the solution-phase equilibrium [CoF₄(H₂O)₂]⁻ ⇄ [CoF₄(OH)(H₂O)]²⁻ + H⁺ (solvent: water) was studied in PBE0-D3(BJ)/SMD//B3LYP-D4 with 12 explicit outer waters (remark: the same calculation in ωB97M-V/SMD missed its lab check; the method's mean absolute error on like measurements is 2.2 log units), where its −log K_a at 25 °C equals 7.1.
Within PBE0-D3(BJ)/SMD//B3LYP-D4 with no outer waters and a literature proton hydration energy, the aqueous-phase reaction C₃H₄N₂ = C₃H₃N₂⁻ + H⁺ (ligand, in any protonation state: pyrazole) (remark: the same calculation in ωB97M-V/SMD missed its lab check; the method's mean absolute error on like measurements is 3.8 log units) is found to have a −log K_a at 25 °C of 21.3.
the aqueous-phase H⁺ dissociation step from C₃H₆NO₃⁻ to C₃H₅NO₃²⁻ (ligand, in any protonation state: L-serinate) was studied in PBE0-D3(BJ)/SMD//B3LYP-D4 with 12 explicit outer waters (remark: the method's mean absolute error on like measurements is 1.6 log units), where its −log K_a at 25 °C equals 13.9.
the aqueous-phase reaction CH₂N₄ = CHN₄⁻ + H⁺ (ligand, in any protonation state: tetrazolate) was studied in ωB97M-V/SMD//B3LYP-D4 with 12 explicit outer waters plus a DLPNO-CCSD(T) correction found without them (remark: the method's mean absolute error on like measurements is 1.0 log units), where its −log K_a at 25 °C equals 4.1.
the dissociation of aqueous [NbOF₃(H₂O)₂] into H⁺ and [NbOF₃(OH)(H₂O)]⁻ was studied in ωB97M-V/SMD//B3LYP-D4 with no outer waters and a literature proton hydration energy (remark: this method missed its lab check; the method's mean absolute error on like measurements is 4.1 log units), where its −log K_a at 25 °C equals -1.0 and its standard reaction Gibbs energy at 25 °C equals -5.6 kJ/mol.
Within PBE0-D3(BJ)/SMD//B3LYP-D4 with 12 explicit outer waters, the aqueous equilibrium [BaCl(H2O)7]⁺ + H2O ⇌ [BaCl(OH)(H2O)7] + H⁺ (remark: the same calculation in ωB97M-V/SMD missed its lab check; the method's mean absolute error on like measurements is 2.2 log units; a structure keeps a stray imaginary mode; a species often fell apart among outer waters) is found to have a −log K_a at 25 °C of 14.4.
Within LC-ωPBE-D3(BJ)/SMD//B3LYP-D4 with no outer waters and a literature proton hydration energy, the formation of [GeCl₃(OH)₂]⁻ from [GeCl₃(OH)] and H₂O in aqueous solution with release of H⁺ (remark: the same calculation in ωB97M-V/SMD missed its lab check; the method's mean absolute error on like measurements is 4.1 log units) is found to have a −log K_a at 25 °C of 2.1.
Within ωB97M-V/SMD//B3LYP-D4 with no outer waters and a literature proton hydration energy, the dissociation of aqueous [Fe(C₆H₅O₇)(H₂O)₃] into H⁺ and [Fe(C₆H₅O₇)(OH)(H₂O)₂]⁻ (ligand, in any protonation state: citrate) (remark: this method missed its lab check; the method's mean absolute error on like measurements is 4.1 log units) is found to have a −log K_a at 25 °C of 2.4 and a standard reaction Gibbs energy at 25 °C of 13.5 kJ/mol.
the aqueous equilibrium [Au(H2O)4]³⁺ ⇌ [Au(OH)(H2O)3]²⁺ + H⁺ was studied in ωB97M-V/SMD//B3LYP-D4 with 12 explicit outer waters plus a DLPNO-CCSD(T) correction found without them (remark: the same calculation in ωB97M-V/SMD missed its lab check; the method's mean absolute error on like measurements is 1.9 log units), where its −log K_a at 25 °C equals -5.1.
Within ωB97M-V/SMD//B3LYP-D4 with no outer waters and a literature proton hydration energy, the solution-phase equilibrium [Pd(OH)₃(H₂O)₃]⁺ ⇄ [Pd(OH)₄(H₂O)₂] + H⁺ (solvent: water) (remark: this method missed its lab check; the method's mean absolute error on like measurements is 4.1 log units) is found to have a −log K_a at 25 °C of 0.9 and a standard reaction Gibbs energy at 25 °C of 5.2 kJ/mol.
the aqueous-phase deprotonation reaction [Ni(H₂O)₆]²⁺ → [Ni(OH)(H₂O)₅]⁺ + H⁺ was studied in r2SCAN-D4/SMD//B3LYP-D4 with 12 explicit outer waters (remark: the same calculation in ωB97M-V/SMD missed its lab check; the method's mean absolute error on like measurements is 2.6 log units), where its −log K_a at 25 °C equals 4.5.
Within PBE0-D3(BJ)/SMD//B3LYP-D4 with 12 explicit outer waters, the dissociation of aqueous [AsO(OH)₃] into H⁺ and [AsO₂(OH)₂]⁻ (remark: the same calculation in ωB97M-V/SMD missed its lab check; the method's mean absolute error on like measurements is 2.2 log units) is found to have a −log K_a at 25 °C of 2.8.